First-principles data

1. AlMe2(OiPr) adsorbed on bare Si(100), with buckled dimers (p(2×2)), coverage 0.85 per nm², intact: r2SCAN+rVV10 (remark: at best metastable, as a reacted form is lower in r2SCAN+rVV10) shortest bond from adsorbate Al to surface Si 2.51 Å, shortest bond from adsorbate O to surface Si 1.75 Å, largest Δd(Al-O) on adsorption 0.229 Å, largest Δd(C-O) on adsorption 0.062 Å, largest Δd(Al-C) on adsorption 0.017 Å
2. AlMeCl2 adsorbed on bare NiSi(010), in the setting Pnma, whose b is the shortest axis, coverage 0.89 per nm², intact: vdW-DF2 (remark: the thin slab distorts; the surface is metastable, as it has a lower form; at best metastable, as a reacted form is lower in r2SCAN+rVV10) shortest bond from adsorbate Al to surface Si 2.51 Å